1. low-density amorphous structure of InGaZnO4 at 5.53 grams per cubic centimetre, Ga atom (bonded to 4 O; to 5 O without the defect; 3.71 Å from the defect) at an O vacancy holding two H (charge 0; as two H on metals; the missing O was bonded to 3 In and 1 Ga; nearest metals Ga at 1.9 Å, In at 2.3 Å, In at 2.4 Å, In at 2.8 Å and In at 3.6 Å): LAK on r²SCAN geometries (remark: such values missed their lab check; a learned potential made the glass; includes a lasting rearrangement of the glass) ⁷¹Ga NMR quadrupolar coupling parameter C_Q 14.7 MHz
2. amorphous In-Ga-Zn oxide (In:Ga:Zn = 2:2:1), Ga atom (bonded to 5 O; 3.16 Å from the defect) at interstitial H (charge +1; as a hydroxyl; nearest metals Ga at 2.4 Å, Ga at 2.4 Å, In at 2.9 Å, In at 3.1 Å and Ga at 3.1 Å): HSE06 on r²SCAN geometries (remark: such values missed their lab check; a learned potential made the glass) ⁷¹Ga NMR quadrupolar coupling parameter C_Q 9.2 MHz
3. a-InGaZnO (In:Ga:Zn = 1:3:2), Ga atom (bonded to 4 O; 3.68 Å from the defect) at interstitial H (charge -1; as H on metal; nearest metals Ga at 1.6 Å, Ga at 2.5 Å, Zn at 2.8 Å, Zn at 2.9 Å and Zn at 3.4 Å): HSE06 on r²SCAN geometries (remark: such values missed their lab check; a learned potential made the glass; usually not the lowest form at this charge; includes a lasting rearrangement of the glass) ⁷¹Ga NMR quadrupolar coupling parameter C_Q 20.1 MHz
4. amorphous In-Ga-O with In:Ga = 1:1, Ga atom (bonded to 4 O at 1.78 to 1.92 Å), undefected host, quenched structure no. 1: r²SCAN with semicore states (remark: such values missed their lab check; a learned potential made the glass) ⁷¹Ga NMR quadrupolar coupling parameter C_Q -26.6 MHz
5. a-InGaZnO (In:Ga:Zn = 2:1:2), Ga atom (bonded to 4 O at 1.83 to 1.92 Å), undefected host, quenched structure no. 4: LAK on r²SCAN geometries (remark: such values missed their lab check; a learned potential made the glass) ⁷¹Ga NMR quadrupolar coupling parameter C_Q 12.5 MHz